| formula | space group | system | theory | remark | result |
|---|---|---|---|---|---|
| β-Si3N4(0001) with 6.0 NH2 and 6.0 NH per nm² | - | band of the O-C stretch of CH3 bonded to O (3 modes per cell) at the reacting site after the step N-H* + Hf(OMe)4 → N-Hf(OMe)3* + MeOH, 1.5 nm² cell | r²SCAN+rVV10 | such values missed their lab check in r2SCAN+rVV10; the product may have lower forms | intensity-weighted band centre (harmonic) 1118 cm^-1 |
| amorphous InGaZnO4 | - | Zn atom (bonded to 4 O; 3.46 Å from the defect) at interstitial H (charge +1; as a hydroxyl; nearest metals Zn at 2.4 Å, In at 2.7 Å, In at 2.9 Å, Zn at 2.9 Å and In at 2.9 Å) | HSE06 on r²SCAN geometries | such values missed their lab check; a learned potential made the glass; includes a lasting rearrangement of the glass | QCC C_Q for Zn-67 18.8 MHz |
| Si(110) terminated with 1 ML H (one per top Si atom) and loaded with 2.4 HCl/nm² | - | removal of one surface atom as SiCl2(g), 1.25 nm² cell | r²SCAN+rVV10 | not checked against measurements; a rebuilt layer, which a real surface needn't reach; an upper bound | removal energy at the easiest site found, with any ligands taken from the surface 1.88 eV |
| SiGe:Sb (F-43m, N_Sb = 8.7×10²⁰ cm⁻³, 3.7% of Si sites) | - | ordered alloy, periodic array of neutral dopants, at the undoped r2SCAN lattice, no spin-orbit coupling | TASK on r²SCAN geometries | not checked against measurements | v_doped/v_undoped (band velocity at the Fermi surface, supercell folding corrected) 0.99; retained spectral weight (unfolded band, Fermi surface) 99 %; antimony admixture in the band at the Fermi energy 4.9 %; projection of the pristine host band onto the atom the dopant replaces, at the Fermi surface 1.7 % |
| bare Cu2O(111) surface | - | ordered monolayer of the phosphonic acid C12H24F3O3P (R-PO(OH)2 → RPO3H* + H*, R = 12,12,12-trifluorododecyl, H* on a surface anion), 2.15 molecules per nm², 2 per cell | r²SCAN+rVV10 on rev-vdW-DF2 geometries | this kind of calculation missed its lab check; such changes were mostly too negative; a non-stoichiometric surface may be more stable; a proton has passed between the heads, so the equation gives their average form; includes a rearrangement of the surface | ΔΦ (vacuum level shift, no band bending) -0.19 eV |
| Pt2Al3 | #164 | single Pt self-diffusion hop by the vacancy mechanism, 4.23 Å jump with fractional vector 0.33, 0.67, 0.67 | PBEsol | not checked against measurements; the jump passes through an intermediate minimum | migration energy Em 2.54 eV |
| the reaction Co(cyclo[CCHCHCHCH])* → Co* + cyclo[CCHCHCHCH]* on Co/Si-terminated CoSi(100) | - | - | optB88-vdW//rev-vdW-DF2 | this method puts whole depositions too far uphill | reaction energy at infinite separation of the adsorbed species 1.29 eV |
| Si dangling bond with two Si and one O back bonds near the Si(001)/SiO2 interface | - | 1.2 Å into the Si from interface 1, total charge 0, reaction: Si• + H2O → Si-OH + H | HISS + transition-state theory with a kT/h prefactor | one path at one site in one model; the released atom ends up bonded, not free; an end point may not be fully relaxed; more than one step, with one saddle converged; not checked against measurements | common logarithm of the zero-point-corrected back-reaction rate in s⁻¹ at 125 °C -3.3; common logarithm of the zero-point-corrected back-reaction rate in s⁻¹ at 400 °C 3.6 |